{"formula": "ZnO (P63mc) with Ti on 6.25% of the Zn sites (2.6×10²¹ cm⁻³)", "case": "periodic array of neutral dopants, at the undoped r2SCAN lattice, site symmetry m, no spin-orbit coupling", "xc": "r2SCAN", "remark": "not checked against measurements; another form is close in energy, and other methods may prefer it", "centroid of the lowest majority-spin Ti d-derived conduction-band level above the VBM [eV]": 2.68, "bottom of the lowest majority-spin Ti d level in the conduction band, above the valence band edge [eV]": 2.52, "top of the lowest titanium d level, majority spin, in the conduction band, above the valence band edge [eV]": 2.83, "degree of filling of the lowest majority-spin titanium d impurity level in the conduction band [%]": 100, "Ti character of the lowest majority spin Ti d-derived conduction-band level [%]": 82}
{"formula": "β-Ga2O3:Ti (C2/m, [Ti] = 6.3×10²⁰ cm⁻³, on 1.67% of Ga sites)", "case": "neutral impurity under periodic boundary conditions, site surrounded by 6 O, cell held at the undoped r2SCAN lattice, without spin-orbit coupling", "xc": "TASK on r²SCAN geometries", "remark": "not checked against measurements", "centroid of the lowest majority-spin Ti d-derived conduction-band level above the VBM [eV]": 5.09, "bottom of the lowest majority-spin Ti d level in the conduction band, above the valence band edge [eV]": 5.00, "top of the lowest titanium d level, majority spin, in the conduction band, above the valence band edge [eV]": 5.17, "degree of filling of the lowest majority-spin titanium d impurity level in the conduction band [%]": 0.0, "Ti character of the lowest majority spin Ti d-derived conduction-band level [%]": 87}